orthorhombic Pd14CuBi (Amm2) was studied in r2SCAN, where its absolute value of eQV_zz/h at the bismuth nucleus equals 97.6 MHz and its highest Bi NQR frequency equals 16.0 MHz.
Within HSE06, monoclinic NiInTiSe3 (P2_1/m) is found to have a computed band gap of 0.05 eV.
cubic K2SiCl6 (Fm-3m) was studied in r²SCAN+rVV10, where its density-of-states mass of conduction electrons equals 0.52 m0, its conduction band effective density of states Nc at room temperature equals 9.4e+18 cm^-3, its energy offset of the second conduction band from the first equals 3.03 eV, its effective hole mass equals 1.8 m0, its hole density-of-states effective mass equals 7.0 m0 and its Nv at room temperature equals 4.6e+20 cm^-3.
Within r2SCAN, orthorhombic Ti2CuZn6 (Cmmm) is found to have a Ti 3d PDOS at EF (states/eV/Ti atom) of 1.49, a Cu 3d PDOS at EF (states/eV/Cu atom) of 0.081 and a Zn 3d PDOS at EF (states/eV/Zn atom) of 0.012.
Within r2SCAN, monoclinic CaGdAl3O7 (P2_1) is found to have a net magnetization of 0.58 μB/atom.
Within r2SCAN, Rh5Zn4Si (P4/mmm) is found to have an ε′(633 nm) of -2.7 and an imaginary part of the relative permittivity at 633 nm of 16.
rhombohedral La2AsTe (R-3m) was studied in r²SCAN+rVV10, where its G-modulus equals 36.5 GPa, its Young's modulus E equals 92.4 GPa, its Poisson coefficient equals 0.27, its crystallographic density Dx equals 6.33 g cm⁻³, its incompressibility K equals 65.7 GPa and its universal anisotropic index equals 1.8.
rhombohedral K4AtO6 (R-3c) was studied in r2SCAN, where its shortest At–O bond length equals 2.00 Å and its shortest K–O bond length equals 2.69 Å.
monoclinic Sc3Zr2TaN6 (C2/m) was studied in r2SCAN, where its absolute value of eQV_zz/h at the tantalum nucleus equals 238 MHz and its highest Ta NQR frequency equals 50.3 MHz.
tetragonal RbLiTeO4 (I-4) was studied in r2SCAN, where its average Bader volume of Rb equals 26.5 Å³, its average Bader volume of Li equals 3.1 Å³, its average Bader volume of Te equals 13.3 Å³ and its average Bader volume of O equals 19.8 Å³.
Within r2SCAN, rhombohedral Rb2Sr(SeO3)2 (R-3m) is found to have a density-of-states mass of conduction electrons of 7.0 m0, a conduction band effective density of states Nc at room temperature of 4.6e+20 cm^-3, an energy offset of the second conduction band from the first of 0.36 eV, an effective hole mass of 6.0 m0, a hole density-of-states effective mass of 15 m0 and a Nv at room temperature of 1.5e+21 cm^-3.
orthorhombic RbCuUTe3 (Cmcm) was studied in r²SCAN+rVV10, where its net magnetization equals 0.00 μB/atom.
BaCaRu2Si2 (P4mm) was studied in r2SCAN, where its cell volume per atom equals 23.4 Å³ per atom.
Within r2SCAN, tetragonal Zr4PtCu (P4/mmm) is found to have a spectral width of the hyperbolic regime of 0.00 eV and an average interband dielectric loss factor ε″ over the 800–2500 nm band of 46.
Within r2SCAN, La3Al5O12 (Ia-3d) is found to have an average Bader volume of La of 17.1 Å³, an average Bader volume of Al of 3.5 Å³ and an average Bader volume of O of 14.1 Å³.
tetragonal Sc2Rh4ZnIn (P4/mmm) was studied in r2SCAN, where its CIE L* equals 74, its a* equals 9, its CIELAB b* equals 4 and its CIELAB chroma C* equals 10.
rhombohedral Cs2RhU3O12 (R-3m) was studied in r2SCAN, where its conduction-band effective mass parallel to the ab plane equals 20 m0 and its electron effective mass along c equals 11 m0.
monoclinic Ba2Bi2Si4O13 (C2/c) was studied in r2SCAN, where its shortest Si–O bond length equals 1.61 Å, its shortest Bi–O bond length equals 2.17 Å and its shortest Ba–O bond length equals 2.70 Å.
BaCuAl2 (R-3m) was studied in r2SCAN, where its CIE L* equals 71, its a* equals -2, its CIELAB b* equals 4 and its CIELAB chroma C* equals 4.
Within HSE06, rhombohedral Ra2Mg(BO3)2 (R-3m) is found to have a computed band gap of 6.07 eV.
Within r2SCAN, orthorhombic AgIn2Ga2 (Ibam) is found to have an ε2^inter(3 eV) of 7.1 and an ε2^inter(5 eV) of 2.9.
tetragonal La2MgAg (P4/mmm) was studied in r2SCAN, where its R(450 nm) equals 51 %, its R(550 nm) equals 55 %, its R(633 nm) equals 60 % and its R(650 nm) equals 61 %.
K7Ag3O8 (P1) was studied in r2SCAN, where its mean Bader effective charge QB of K equals 0.82 e, its mean Bader effective charge QB of Ag equals 1.01 e and its mean Bader effective charge QB of O equals -1.10 e.
Within r²SCAN+U, Cs2Co(SO4)2·6H2O (P21/c) is found to have a shortest H–O bond length of 0.98 Å, a shortest S–O bond length of 1.48 Å, a shortest Co–O bond length of 2.08 Å and a shortest Cs–O bond length of 3.05 Å.
Within r²SCAN+rVV10, Lu2Te5O13 (P-1) is found to have an average Bader volume of Lu of 11.6 Å³, an average Bader volume of Te of 17.4 Å³ and an average Bader volume of O of 14.1 Å³.
Within r2SCAN, Co6Sn2B (Fm-3m) is found to have a shortest Co–B bond length of 1.96 Å and a shortest Co–Sn bond length of 2.66 Å.
Within r2SCAN, monoclinic Ca2NiGa2 (C2/m) is found to have a spectral width of the hyperbolic regime of 0.00 eV and an average interband dielectric loss factor ε″ over the 800–2500 nm band of 32.
Within r2SCAN, monoclinic La5Sn4 (C2/m) is found to have a DOS(EF) (with SOC) of 0.59 per eV per atom.
monoclinic La2Ti2O7 (lanthanum dititanate) (C2/m) was studied in r²SCAN shifted to the HSE06 gap, where its direct absorption onset at α = 1 μm⁻¹ equals 5.83 eV, its computed onset–gap separation (E_onset − E_gap) equals 0.06 eV, its direct absorption onset at α = 10 μm⁻¹ equals 5.95 eV, its direct optical absorption coefficient α at λ = 589 nm equals 0.00 per μm and its η_max of an ideal 0.5 μm thick solar cell (direct transitions only) equals 0.0 %.
LaPN2 (C2/c) was studied in r²SCAN shifted to the HSE06 gap, where its computed onset–gap separation (E_onset − E_gap) equals 0.86 eV, its direct absorption onset at α = 10 μm⁻¹ equals 2.99 eV, its direct optical absorption coefficient α at λ = 589 nm equals 0.00 per μm and its η_max of an ideal 0.5 μm thick solar cell (direct transitions only) equals 5.9 %.
tetragonal FeGaAl (I4mm) was studied in r2SCAN, where its mean Bader effective charge QB of Fe equals -1.13 e, its mean Bader effective charge QB of Ga equals -0.48 e and its mean Bader effective charge QB of Al equals 1.61 e.
Within r²SCAN+U, tetragonal RaCe2Mn2O7 (I4/mmm) is found to have a R(450 nm) of 10 %, a R(550 nm) of 9 %, a R(633 nm) of 11 % and a R(650 nm) of 14 %.